Relaxed structures from a DFT study of Fe on In's site near the interface of amorphous HfO2 on amorphous In3GaZn2O8

They can include metastable forms and reference structures, such as a clean host or a free molecule. Learned potentials proposed many of the starting structures, and made any amorphous part.

A periodic cell (FeGa10Hf40In29O160Zn20, charge +3, net moment 2 μB), relaxed in r2SCAN:
260
Lattice="11 0 0 0 11 0 0 0 26.6804" pbc="T T T"
O 5.963 8.306 0.006
In 1.674 9.125 0.19
O 4.157 5.653 0.349
O 4.588 0.12 0.65
Fe 9.743 1.495 0.618
O 3.442 8.219 0.723
Ga 0.545 3.848 0.834
O 10.396 5.301 0.877
O 0.412 7.62 1.046
Zn 4.912 1.935 1.192
O 0.529 1.99 1.162
O 7.487 9.856 1.331
O 6.925 5.256 1.422
Zn 6.86 7.295 1.421
O 8.797 7.347 1.546
In 9.602 9.363 1.716
In 4.829 9.493 1.917
O 0.727 10.037 1.884
O 9.4 0.549 2.112
In 3.713 6.488 2.133
Zn 7.261 0.518 2.25
In 1.79 0.832 2.301
In 8.798 5.258 2.349
Ga 0.635 6.288 2.33
O 1.373 4.485 2.424
O 6.45 2.294 2.497
Zn 5.868 4.104 2.524
O 3.457 2.11 2.553
O 9.341 3.278 2.826
O 5.392 7.6 2.777
O 3.094 10.274 3.072
O 2.065 7.075 3.218
O 4.504 4.98 3.496
O 5.819 10.682 3.456
Zn 3.015 3.679 3.582
O 10.415 6.028 3.69
In 1.514 9.006 3.687
O 10.19 9.177 3.834
Zn 4.271 0.75 3.858
Zn 7.878 2.539 3.909
O 0.695 1.496 4.098
In 0.017 3.747 4.098
O 7.817 5.635 4.239
In 10.066 0.225 4.464
O 8.096 0.703 4.737
In 5.767 6.584 4.707
In 9.193 7.46 4.701
O 7.241 8.112 4.907
O 1.879 3.783 5.155
In 6.648 9.99 5.281
O 3.55 1.429 5.445
O 7.094 3.106 5.625
O 9.793 3.772 5.726
O 3.858 6.928 5.677
O 1.821 9.094 5.713
Ga 8.064 4.702 5.889
In 1.6 1.587 6.168
O 4.732 9.78 6.277
O 10.839 0.22 6.427
In 2.671 5.327 6.379
O 6.284 5.484 6.398
Ga 3.387 8.496 6.532
O 9.886 8.075 6.551
Ga 4.25 0.476 6.883
In 7.687 1.476 6.877
Zn 5.52 3.592 6.917
Zn 0.356 9.289 6.949
O 7.526 10.42 7.122
O 5.614 1.592 7.376
O 8.789 5.434 7.465
O 1.012 5.659 7.505
O 3.843 4.212 7.597
In 10.573 4.109 7.723
O 2.721 0.433 7.86
Ga 9.16 7.174 7.944
O 0.873 2.408 7.971
O 9.098 2.361 8.069
Zn 6.446 6.081 8.202
O 2.925 8.149 8.289
In 10.414 0.673 8.517
O 7.539 7.65 8.741
O 6.376 4.096 8.819
O 0.547 9.832 8.83
Zn 1.491 6.814 9.015
In 7.072 9.769 9.056
O 10.421 7.082 9.291
Zn 5.453 1.35 9.384
Zn 2.197 2.019 9.352
In 2.695 9.894 9.473
In 4.378 4.5 9.632
O 4.994 10.416 9.562
O 7.312 1.174 9.685
O 9.113 10.069 9.686
In 8.041 3.356 9.759
O 10.048 4.294 9.812
O 5.33 6.46 9.836
O 4.049 2.475 9.911
Ga 10.547 8.853 10.235
O 2.688 5.705 10.258
O 10.474 1.243 10.5
O 2.362 0.511 10.734
O 1.357 8.077 10.704
Ga 9.814 5.956 10.796
In 7.044 7.137 11.01
In 3.802 7.28 11.049
In 8.572 0.561 11.221
O 1.704 2.998 11.221
O 8.024 5.308 11.2
O 6.716 9.185 11.164
O 9.189 7.709 11.333
Ga 5.193 10.174 11.544
In 10.645 3.074 11.571
O 3.584 9.215 11.602
Zn 0.789 0.403 11.784
O 8.534 2.698 11.754
In 3.625 1.949 11.936
O 4.108 4.119 12.094
In 2.077 4.835 12.123
O 10.834 9.732 12.094
O 5.495 0.919 12.246
O 10.902 5.264 12.187
O 5.406 6.837 12.542
In 1.356 8.364 12.792
Zn 8.082 4.216 12.889
O 10.869 1.535 13.14
In 9.157 8.804 13.105
O 8.19 10.767 13.076
Ga 5.043 5.166 13.247
O 2.587 6.627 13.244
O 2.703 0.997 13.595
O 5.256 9.886 13.695
O 6.441 4.144 13.807
O 10.72 7.499 13.881
O 1.268 3.925 13.978
Zn 5.874 8.072 14.033
O 7.732 7.725 14.072
Hf 6.388 0.449 14.227
O 9.291 4.447 14.409
Hf 0.004 5.577 14.384
Zn 3.446 10.336 14.389
Zn 9.746 0.661 14.511
Hf 1.28 1.993 14.623
O 2.209 8.818 14.716
O 4.363 5.342 14.997
O 5.202 1.959 15.079
Hf 3.153 7.006 15.332
O 0.494 0.08 15.427
O 8.11 0.414 15.414
O 10.34 2.462 15.56
Zn 8.299 6.804 15.591
O 4.878 8.041 15.711
Hf 5.814 3.91 15.753
O 1.497 5.936 15.847
O 2.451 2.358 16.235
O 9.97 5.968 16.242
O 5.858 10.789 16.206
O 7.448 2.784 16.38
O 7.076 5.388 16.377
O 3.154 10.694 16.368
Hf 9.145 3.934 16.489
Hf 1.343 9.77 16.672
Hf 4.352 1.238 16.833
O 7.615 7.949 17.077
Hf 7.819 0.908 17.31
O 2.509 7.844 17.311
O 10.811 8.29 17.326
Hf 5.822 8.984 17.284
O 4.639 3.441 17.353
O 0.121 4.088 17.542
Hf 0.611 6.405 17.642
O 9.544 10.687 17.673
Hf 2.007 3.294 17.915
O 9.274 2.096 18.19
O 5.936 1.296 18.299
O 8.628 4.669 18.269
Hf 9.065 8.818 18.33
Hf 7.05 6.029 18.358
O 5.279 7.307 18.381
O 7.268 10.075 18.51
O 1.369 10.615 18.519
O 3.365 1.863 18.693
O 2.171 5.178 18.7
O 4.627 9.79 18.796
O 0.88 2.104 19.091
Hf 3.493 8.059 19.196
Hf 10.512 0.516 19.284
Hf 5.189 2.993 19.421
Hf 10.084 3.648 19.43
O 6.058 4.755 19.419
O 10.669 5.831 19.497
O 8.328 7.182 19.484
O 1.444 7.688 19.726
O 10.132 9.395 19.93
Hf 2.582 0.584 20.116
Hf 6.188 10.989 20.151
O 6.777 2.227 20.481
Hf 1.514 5.739 20.621
O 3.646 6.607 20.598
O 9.864 1.925 20.694
O 8.714 4.439 20.73
O 4.513 1.038 20.793
O 2.921 9.586 20.774
O 0.705 0.102 21.035
O 0.496 3.965 21.045
O 4.247 3.673 21.117
Hf 9.277 6.319 21.128
O 7.937 10.822 21.057
Hf 0.736 9.007 21.194
O 2.265 1.893 21.727
O 5.796 9.584 21.699
Hf 7.461 3.405 21.914
O 0.097 6.945 21.874
Hf 0.296 2.117 22.121
O 7.959 7.55 22.071
Hf 4.375 5.501 22.169
O 6.381 5.092 22.408
O 2.27 5.606 22.497
Hf 7.853 9.506 22.497
Hf 4.062 2.187 22.673
Hf 3.993 9.192 22.679
O 10.025 9.312 22.703
O 1.957 8.566 22.864
O 8.856 5.34 23.021
O 4.027 0.138 23.242
O 6.141 2.218 23.173
O 8.845 2.554 23.202
O 4.758 7.307 23.22
O 4.037 4.067 23.623
O 0.44 0.648 23.785
Hf 7.212 6.489 23.78
Hf 1.32 6.83 23.778
O 0.349 3.196 23.868
O 8.43 10.797 24.208
O 7.078 8.521 24.269
Hf 9.615 4.206 24.499
Hf 10.391 10.077 24.472
Hf 7.466 1.698 24.587
O 3.107 1.989 24.72
O 3.881 9.193 24.841
O 10.916 5.825 24.866
O 2.775 6.298 25.023
O 5.732 5.827 25.072
O 6.102 0.256 25.227
O 7.789 3.574 25.235
O 0.5 8.404 25.165
Hf 3.993 0.174 25.328
Hf 1.068 1.834 25.387
O 8.405 6.176 25.434
Hf 3.643 4.24 25.578
Hf 4.449 7.331 25.586
Hf 7.255 9.714 25.936
O 2.074 0.071 26.132
O 9.249 9.038 26.107
O 10.523 0.412 26.202
O 10.21 2.918 26.169
O 1.86 3.647 26.252
Zn 6.586 4.568 26.333
Hf 10.01 7.039 26.275
O 5.107 3.155 26.425
O 8.158 1.263 26.663

A periodic cell (FeGa10Hf40In29O160Zn20, charge +1, net moment 4 μB), relaxed in r2SCAN:
260
Lattice="11 0 0 0 11 0 0 0 26.6804" pbc="T T T"
In 1.682 9.123 0.17
O 4.14 5.643 0.345
O 4.824 0.098 0.619
Fe 9.698 1.444 0.644
O 3.462 8.226 0.726
Ga 0.478 3.817 0.815
O 10.32 5.253 0.859
O 0.534 7.486 0.967
Zn 4.915 1.931 1.193
O 0.348 2.013 1.329
O 6.921 5.276 1.417
Zn 6.886 7.32 1.392
O 7.415 9.768 1.375
O 8.836 7.344 1.546
In 9.542 9.383 1.736
In 4.872 9.481 1.911
O 0.667 9.969 1.856
In 1.798 0.779 2.103
In 3.704 6.501 2.127
Zn 7.215 0.503 2.225
O 9.289 0.515 2.215
Ga 0.653 6.264 2.344
O 1.342 4.467 2.404
In 8.786 5.252 2.372
O 3.424 2.079 2.505
O 6.432 2.311 2.493
Zn 5.846 4.122 2.495
O 5.404 7.583 2.768
O 9.269 3.295 2.927
O 3.073 10.258 2.989
O 2.068 7.075 3.247
Zn 2.983 3.655 3.534
O 4.473 4.97 3.479
O 5.791 10.699 3.478
O 10.411 6.04 3.684
In 1.486 9.016 3.669
Zn 4.196 0.721 3.841
Zn 7.801 2.518 3.943
O 10.177 9.184 3.851
O 0.719 1.468 4.077
In 0.002 3.695 4.09
O 7.813 5.666 4.262
In 10.033 0.266 4.411
In 5.767 6.602 4.708
In 9.185 7.469 4.699
O 8.067 0.72 4.824
O 7.233 8.141 4.902
O 1.876 3.784 5.13
In 6.638 10.015 5.295
O 3.539 1.425 5.441
O 7.084 3.128 5.672
O 9.811 3.818 5.749
O 3.848 6.939 5.669
O 1.808 9.125 5.693
Ga 8.07 4.715 5.904
In 1.576 1.563 6.141
O 4.712 9.79 6.271
O 10.794 0.232 6.409
In 2.659 5.327 6.352
O 6.278 5.513 6.405
Ga 3.366 8.508 6.516
O 9.874 8.068 6.554
Ga 4.233 0.483 6.888
In 7.668 1.475 6.918
Zn 5.514 3.608 6.925
Zn 0.326 9.314 6.922
O 7.485 10.416 7.159
O 5.589 1.601 7.392
O 8.768 5.438 7.497
O 1.017 5.672 7.503
O 3.836 4.236 7.592
In 10.579 4.123 7.732
O 2.697 0.428 7.852
O 0.87 2.41 7.951
Ga 9.142 7.183 7.953
O 9.091 2.377 8.079
Zn 6.43 6.09 8.216
O 2.903 8.165 8.268
In 10.408 0.689 8.513
O 6.359 4.105 8.827
O 7.525 7.658 8.752
O 0.518 9.842 8.81
Zn 1.49 6.837 9.01
In 7.045 9.774 9.084
Zn 2.179 2.016 9.345
O 10.409 7.099 9.294
Zn 5.435 1.361 9.407
In 2.664 9.89 9.476
In 4.356 4.51 9.635
O 4.959 10.432 9.574
O 7.298 1.197 9.694
O 9.09 10.083 9.701
In 8.039 3.38 9.76
O 10.054 4.306 9.817
O 4.024 2.485 9.913
O 5.316 6.465 9.854
Ga 10.53 8.875 10.24
O 2.677 5.73 10.252
O 10.47 1.262 10.494
O 2.339 0.516 10.727
O 1.344 8.111 10.686
Ga 9.81 5.977 10.792
In 7.041 7.144 11.022
In 3.808 7.271 11.104
In 8.578 0.592 11.229
O 1.688 3.021 11.204
O 8.019 5.318 11.172
O 6.654 9.17 11.154
O 9.175 7.726 11.349
In 10.637 3.083 11.59
O 3.551 9.217 11.617
Ga 5.156 10.186 11.558
Zn 0.791 0.433 11.825
O 8.525 2.725 11.757
In 3.586 1.961 11.949
O 4.094 4.137 12.077
In 2.061 4.854 12.112
O 10.828 9.753 12.079
O 5.454 0.928 12.245
O 10.898 5.3 12.176
O 5.426 6.832 12.564
In 1.385 8.416 12.781
Zn 8.073 4.255 12.882
O 8.099 10.749 13.028
O 10.851 1.545 13.145
In 9.165 8.849 13.121
O 2.616 6.654 13.199
Ga 5.031 5.157 13.252
O 2.644 1.027 13.593
O 5.231 9.888 13.698
O 6.425 4.122 13.788
O 10.751 7.562 13.876
O 1.253 3.978 13.962
Zn 5.895 8.09 14.042
O 7.751 7.75 14.083
Hf 6.398 0.431 14.218
O 9.225 4.637 14.388
Hf -0.001 5.643 14.367
Zn 3.413 10.402 14.38
Zn 9.809 0.743 14.66
Hf 1.204 2.075 14.68
O 2.261 8.811 14.708
O 4.35 5.322 14.992
O 5.219 1.944 15.08
Hf 3.181 7.014 15.332
O 0.538 0 15.39
O 8.129 0.384 15.397
Zn 8.294 6.736 15.564
O 10.436 2.442 15.651
O 4.914 8.021 15.724
Hf 5.841 3.902 15.751
O 1.513 5.962 15.827
O 2.49 2.376 16.233
O 5.888 10.779 16.212
O 7.509 2.787 16.334
O 10.013 5.972 16.252
Hf 9.255 3.884 16.391
O 6.992 5.436 16.373
O 3.182 10.695 16.373
Hf 1.369 9.76 16.66
Hf 4.377 1.236 16.833
O 7.647 7.938 17.065
Hf 7.839 0.899 17.303
O 2.555 7.826 17.316
O 10.849 8.278 17.326
Hf 5.856 8.967 17.292
O 4.69 3.426 17.357
O 0.155 4.11 17.568
Hf 0.634 6.388 17.639
O 9.57 10.672 17.641
Hf 2.019 3.283 17.922
O 8.651 4.628 18.193
O 5.967 1.294 18.302
O 9.232 2.039 18.29
Hf 7.092 5.995 18.35
Hf 9.095 8.805 18.302
O 5.313 7.309 18.405
O 7.296 10.067 18.509
O 1.391 10.611 18.513
O 3.386 1.861 18.696
O 2.205 5.17 18.707
O 4.648 9.789 18.799
O 0.88 2.093 19.076
Hf 3.521 8.052 19.203
Hf 10.513 0.509 19.279
Hf 5.214 2.986 19.431
Hf 10.072 3.635 19.41
O 6.082 4.746 19.424
O 10.68 5.834 19.497
O 8.361 7.172 19.472
O 1.466 7.685 19.737
O 10.144 9.398 19.912
Hf 2.603 0.562 20.099
Hf 6.207 10.978 20.151
O 6.792 2.233 20.5
Hf 1.523 5.735 20.617
O 3.669 6.606 20.617
O 9.894 1.917 20.72
O 8.702 4.441 20.696
O 4.538 1.03 20.792
O 2.95 9.579 20.779
O 0.734 0.095 21.018
O 0.508 3.964 21.026
O 4.274 3.679 21.132
Hf 9.287 6.307 21.122
O 7.953 10.822 21.054
Hf 0.728 9.009 21.2
O 2.3 1.897 21.689
O 5.805 9.574 21.695
Hf 7.467 3.425 21.929
O 0.103 6.927 21.879
Hf 0.342 2.116 22.098
O 7.971 7.537 22.066
Hf 4.375 5.497 22.192
O 6.378 5.11 22.422
O 2.269 5.595 22.498
Hf 7.898 9.499 22.491
Hf 4.079 2.175 22.68
Hf 3.995 9.197 22.673
O 10.05 9.304 22.665
O 1.965 8.552 22.854
O 8.847 5.309 23.012
O 4.024 0.127 23.244
O 6.146 2.242 23.178
O 8.837 2.561 23.216
O 4.744 7.321 23.256
O 4.025 4.057 23.642
O 0.537 0.605 23.727
Hf 7.232 6.502 23.79
Hf 1.317 6.824 23.772
O 0.351 3.18 23.854
O 8.462 10.795 24.169
O 7.13 8.535 24.269
Hf 9.611 4.194 24.523
Hf 10.402 10.09 24.485
Hf 7.488 1.68 24.584
O 3.109 1.956 24.701
O 10.918 5.821 24.863
O 3.813 9.203 24.87
O 2.765 6.267 25.021
O 6.095 0.224 25.099
O 5.747 5.836 25.072
O 0.515 8.415 25.161
Hf 4.029 0.175 25.345
Hf 1.029 1.788 25.346
O 7.798 3.54 25.287
O 8.424 6.149 25.425
Hf 3.6 4.217 25.591
Hf 4.44 7.322 25.579
Hf 7.263 9.751 25.953
O 10.673 0.334 26.112
O 10.226 2.878 26.128
O 9.241 9.028 26.126
O 1.851 3.559 26.302
Zn 6.574 4.566 26.328
Hf 10.019 7.032 26.294
O 2.224 0.19 26.431
O 5.087 3.157 26.428
O 8.13 1.052 26.597
O 5.976 8.287 26.634

A periodic cell (FeGa10Hf40In29O160Zn20, charge +2, net moment 3 μB), relaxed in r2SCAN:
260
Lattice="11 0 0 0 11 0 0 0 26.6804" pbc="T T T"
O 5.096 3.344 0.072
In 1.653 9.149 0.191
O 4.165 5.767 0.355
O 4.349 0.115 0.663
O 3.429 8.27 0.722
Ga 0.64 3.94 0.807
O 10.453 5.402 0.947
O 0.399 7.69 1.046
O 0.728 2.025 1.062
Fe 9.704 1.951 1.113
Zn 4.916 1.826 1.229
O 7.465 9.929 1.289
O 6.967 5.338 1.393
Zn 6.87 7.369 1.45
O 8.804 7.423 1.58
In 9.589 9.482 1.692
In 4.787 9.517 1.931
O 0.708 10.122 1.86
Zn 5.683 4.092 2.094
In 3.679 6.543 2.152
O 9.315 0.605 2.343
In 8.799 5.293 2.346
Ga 0.613 6.336 2.329
Zn 7.269 0.472 2.421
In 1.814 0.882 2.35
O 6.538 2.315 2.384
O 1.416 4.529 2.433
O 3.516 2.11 2.643
O 9.392 3.238 2.681
O 5.375 7.638 2.775
O 3.064 10.284 3.123
O 2.03 7.133 3.221
O 4.55 4.989 3.391
O 5.78 10.67 3.489
Zn 3.077 3.708 3.622
O 10.416 6.022 3.705
In 1.444 9.054 3.69
O 10.181 9.21 3.829
Zn 4.239 0.723 3.949
Zn 7.778 2.581 3.897
O 0.684 1.551 4.109
In 0.063 3.786 4.093
O 7.84 5.629 4.231
In 10.006 0.286 4.46
In 5.767 6.538 4.657
In 9.184 7.486 4.678
O 8.014 0.724 4.8
O 7.221 8.107 4.868
O 1.909 3.824 5.16
In 6.622 9.964 5.331
O 3.534 1.44 5.513
O 7.073 3.126 5.635
O 3.854 6.934 5.648
O 9.779 3.741 5.668
O 1.793 9.105 5.712
Ga 8.06 4.707 5.885
In 1.574 1.573 6.184
O 4.702 9.795 6.292
O 10.804 0.23 6.414
In 2.664 5.358 6.407
O 6.287 5.507 6.39
O 9.855 8.082 6.54
Ga 3.362 8.498 6.512
In 7.653 1.476 6.896
Zn 5.513 3.605 6.935
Zn 0.327 9.296 6.944
Ga 4.228 0.477 6.955
O 7.499 10.412 7.158
O 5.594 1.605 7.407
O 8.812 5.426 7.438
O 0.986 5.664 7.506
O 3.847 4.249 7.613
In 10.56 4.101 7.713
O 2.677 0.416 7.887
Ga 9.141 7.171 7.935
O 0.857 2.411 7.97
O 9.084 2.372 8.052
Zn 6.394 6.096 8.203
O 2.89 8.146 8.262
In 10.38 0.674 8.523
O 7.52 7.638 8.73
O 6.367 4.111 8.818
O 0.502 9.834 8.82
Zn 1.472 6.822 9.024
In 7.043 9.757 9.082
O 10.395 7.091 9.288
Zn 5.449 1.36 9.436
Zn 2.164 2.003 9.373
In 2.647 9.865 9.494
O 4.968 10.429 9.557
O 7.311 1.207 9.697
In 4.362 4.496 9.658
O 9.078 10.078 9.704
In 8.035 3.37 9.763
O 10.042 4.295 9.807
O 4.021 2.471 9.919
O 5.309 6.459 9.852
Ga 10.514 8.863 10.246
O 2.67 5.718 10.255
O 10.462 1.254 10.497
O 2.334 0.499 10.743
O 1.331 8.102 10.689
Ga 9.801 5.963 10.788
In 7.034 7.128 11.02
In 3.802 7.254 11.114
O 6.65 9.154 11.148
In 8.572 0.586 11.241
O 1.683 3.007 11.21
O 8.012 5.305 11.173
O 9.168 7.714 11.347
In 10.632 3.076 11.592
O 3.55 9.206 11.595
Ga 5.154 10.173 11.552
Zn 0.781 0.42 11.831
O 8.524 2.718 11.764
In 3.583 1.946 11.958
O 4.092 4.127 12.076
In 2.056 4.843 12.114
O 10.814 9.741 12.084
O 5.455 0.915 12.238
O 10.89 5.287 12.173
O 5.423 6.817 12.563
In 1.37 8.402 12.786
Zn 8.071 4.248 12.886
O 8.087 10.732 13.031
O 10.845 1.532 13.149
In 9.154 8.834 13.123
O 2.615 6.647 13.197
Ga 5.028 5.144 13.256
O 2.645 1.017 13.605
O 5.219 9.874 13.689
O 6.423 4.111 13.792
O 10.741 7.547 13.879
O 1.247 3.967 13.961
Zn 5.889 8.079 14.037
O 7.743 7.737 14.089
Hf 6.393 0.412 14.218
O 9.215 4.634 14.396
Hf 10.993 5.629 14.369
Zn 3.405 10.385 14.386
Zn 9.804 0.735 14.664
Hf 1.199 2.065 14.68
O 2.249 8.8 14.713
O 4.349 5.309 14.995
O 5.22 1.932 15.08
Hf 3.179 7.002 15.331
O 8.127 0.362 15.402
O 0.534 10.995 15.401
Zn 8.293 6.717 15.562
O 10.428 2.435 15.655
O 4.912 8.007 15.721
Hf 5.841 3.889 15.75
O 1.513 5.946 15.828
O 2.489 2.362 16.232
O 5.875 10.757 16.203
O 7.508 2.771 16.343
O 10.014 5.958 16.262
Hf 9.249 3.875 16.397
O 7.003 5.412 16.384
O 3.175 10.677 16.386
Hf 1.359 9.754 16.669
Hf 4.369 1.22 16.823
O 7.653 7.916 17.071
Hf 7.845 0.887 17.303
O 2.558 7.808 17.318
O 10.852 8.264 17.332
Hf 5.866 8.947 17.282
O 4.688 3.418 17.363
O 0.153 4.09 17.576
Hf 0.637 6.374 17.636
O 9.581 10.658 17.652
Hf 2.014 3.265 17.922
O 8.654 4.607 18.21
O 5.955 1.276 18.293
O 9.235 2.02 18.306
Hf 9.099 8.79 18.303
Hf 7.096 5.975 18.359
O 5.317 7.282 18.398
O 7.299 10.057 18.492
O 1.382 10.6 18.535
O 3.377 1.847 18.696
O 2.206 5.144 18.714
O 4.672 9.761 18.811
O 0.88 2.083 19.105
Hf 3.533 8.033 19.189
Hf 10.501 0.493 19.3
Hf 5.204 2.97 19.416
Hf 10.084 3.621 19.415
O 6.1 4.72 19.454
O 10.69 5.822 19.503
O 8.368 7.155 19.475
O 1.479 7.667 19.733
O 10.151 9.368 19.924
Hf 2.581 0.571 20.112
Hf 6.196 10.97 20.123
O 6.789 2.195 20.475
Hf 1.531 5.717 20.618
O 3.671 6.584 20.604
O 9.88 1.911 20.738
O 8.721 4.442 20.714
O 4.524 1.023 20.791
O 2.945 9.577 20.78
O 0.722 0.087 21.045
O 7.962 10.792 21.011
O 4.272 3.658 21.13
O 0.497 3.963 21.058
Hf 9.308 6.306 21.122
Hf 0.759 8.992 21.179
O 2.281 1.888 21.738
O 5.814 9.583 21.7
Hf 7.465 3.406 21.873
O 0.121 6.93 21.883
Hf 0.307 2.115 22.132
O 7.96 7.521 22.052
Hf 4.378 5.489 22.177
O 6.388 5.077 22.414
O 2.285 5.578 22.505
Hf 7.879 9.484 22.452
Hf 4.071 2.179 22.673
Hf 4.011 9.185 22.667
O 10.047 9.298 22.676
O 1.973 8.551 22.866
O 8.859 5.343 23.044
O 6.162 2.189 23.147
O 8.842 2.591 23.191
O 4.785 7.306 23.204
O 4.061 0.141 23.259
O 4.08 4.043 23.649
O 0.425 0.69 23.764
Hf 7.217 6.484 23.751
Hf 1.321 6.816 23.778
O 0.308 3.202 23.915
O 8.406 10.744 24.118
O 7.082 8.497 24.255
Hf 10.446 10.076 24.432
Hf 7.5 1.638 24.504
Hf 9.593 4.196 24.553
O 3.127 2.001 24.795
O 3.879 9.189 24.824
O 10.905 5.832 24.884
O 2.805 6.304 25.006
O 5.721 5.808 25.056
O 0.497 8.382 25.148
Hf 3.91 0.168 25.326
O 6.122 0.34 25.386
Hf 1 1.911 25.433
O 7.804 3.408 25.356
O 8.393 6.089 25.471
Hf 3.708 4.303 25.604
Hf 4.467 7.359 25.588
O 1.887 0.006 25.928
Hf 7.283 9.713 25.909
O 10.2 0.51 26.061
O 9.254 9.03 26.081
O 1.903 3.758 26.186
O 10.256 3.131 26.32
Zn 6.737 4.674 26.282
Hf 10.012 7.06 26.284
O 8.825 0.959 26.36
O 5.971 8.332 26.677
